Crystal	Case	Functional	Remark	Electronic energy of the product complex relative to the separated reactants [kJ/mol]
cleavage of the Ga–As bond by HBr in water for the GaCl2(H2O)-AsH2 cluster model of GaAs	pathway with the new ligand coordinating to the metal first, 3 additional explicit waters, preformed etchant complex at 1 mol/L	ωB97M-V/SMD//B3LYP-D4	this method missed its lab check; includes the metal's uptake of water; the metal may hold too few waters	-59.0
silicon nitride wet-etch step in which H2O cleaves the Si-N bond of the model cluster Si(NH2)3-N(SiH3)2 in aqueous solution	in neat water with 3 additional explicit waters, associative route	ωB97M-V/SMD//B3LYP-D4	this method missed its lab check	-97.3
H3O⁺-assisted cleavage of the Si–N bond of Si(NHSiH3)2(NH2)-NHSiH3 (a Si3N4 model cluster) by HF in water	1 M pre-complexed etchant, +3 explicit H2O, associative route	ωB97M-V/SMD//B3LYP-D4	this method missed its lab check	-199.4
the aqueous cleavage of the Si-Ge bond of Si(GeH3)(OH)2-GeH3 (a cluster model of SiGe) by HF with HCl	3 further explicit waters, etchant at 1 mol/L, its parts already together, associative path	ωB97M-V/SMD//B3LYP-D4	this method missed its lab check	-160.1
water attack facilitated by H3PO4(aq) on the SiN_x model cluster Si(NHSiH3)2(NH2)-NH2 with rupture of the Si–N bond	explicit solvation by 3 further H2O, 1 mol dm⁻³ etchant, by an associative mechanism	ωB97M-V/SMD//B3LYP-D4	this method missed its lab check	-141.0
the aqueous cleavage of the Si-O bond of SiF3-OPO(OH)2 (a cluster model of phosphosilicate glass) by HF with H3O⁺	3 further explicit waters, etchant at 1 mol/L, its parts already together, associative path	ωB97M-V/SMD//B3LYP-D4	this method missed its lab check	-90.5
HCl-induced Ti–N bond rupture in the oxidized titanium nitride surface model Ti(OH)3-NH2 under aqueous conditions	pathway with the new ligand coordinating to the metal first, 3 additional explicit waters, preformed etchant complex at 1 mol/L	ωB97M-V/SMD//B3LYP-D4	this method missed its lab check; includes the metal's uptake of water; the metal may hold too few waters	-98.0
attack of H3PO4(aq) that breaks the Si–N bond of Si(NHSiH3)F2-NHSiH3 (a cluster representing silicon nitride)	explicit solvation by 3 further H2O, 1 mol dm⁻³ etchant, by an associative mechanism	ωB97M-V/SMD//B3LYP-D4	this method missed its lab check	-119.3
Si–N bond-breaking reaction between HF and Si(NH2)2-NH in the Si3N4 model ring Si(NH2)2NH(SiH2NH) under aqueous conditions	explicit solvation by 3 further H2O, 1 mol dm⁻³ etchant, by an associative mechanism	ωB97M-V/SMD//B3LYP-D4	this method missed its lab check	-225.8
aqueous cleavage of the Si-O bond of Si(OH)2-O in the ring Si(OH)2O(SiH2O)2 (a cluster model of strained SiO2) by water	in neat water with 3 additional explicit waters, associative route	ωB97M-V/SMD//B3LYP-D4	this method missed its lab check	-43.2
water attack facilitated by H2SO4(aq) on the SiN_x model cluster Si(NH2)2F-NHSiH3 with rupture of the Si–N bond	1 M pre-complexed etchant, +3 explicit H2O, associative route	ωB97M-V/SMD//B3LYP-D4	this method missed its lab check	-207.3
hydrolysis of the Ge-Ge bond in Ge(GeH3)(OH)2-GeH3 (a cluster model of germanium) in aqueous solution	in neat water with 3 additional explicit waters, associative route	ωB97M-V/SMD//B3LYP-D4	this method missed its lab check	-35.4